DFT results

SCAN gives sodium yttrium chloride in R-3 (remark: doubtful: it includes the strain energy of another functional's geometry) an E_form of -2.32 eV atom⁻¹.

GGA-PBEsol predicts that CsGeClI2 in P4/mmm has a volume per atom of 36.3 Å³/atom.

GFN1-xTB (tight binding) gives ordered W0.5Mo0.5Se2 in P-6m2 ((0001) in-plane biaxial strain of +0.75%) a volume per atom of 19.6 Å³/atom.

GGA-PBE predicts that CuGaSSe in Pmm2 (-1% biaxial strain in the (001) plane) has a maximum distance from S to its first-shell neighbors of 2.369 Å and a (001) out-of-plane strain of 1.158 %.

r2SCAN meta-GGA predicts that Cs2AuPI6 in P4/mmm (remark: doubtful) has a D(E) averaged from about 0.2 eV below to about 0.2 eV above EF of 0.298 states/eV per atom.

PET-OMat-S (machine-learned potential) predicts that Hf3IrSi4 in Pm has a volume per atom of 16.3 Å³/atom.

PET-OMat-S (machine-learned potential) predicts that Pt5Ni3Ge2Si6 in Pm (+2.25% [100] uniaxial strain, lateral dimensions fixed) has an E_strain of 5.848 meV atom⁻¹ and a σ_uniaxial (tensile > 0) of 5.513 GPa.

GGA-PBE gives BaAl2TiO6 in P4/mmm an electron effective mass m* of 0.99 m_e.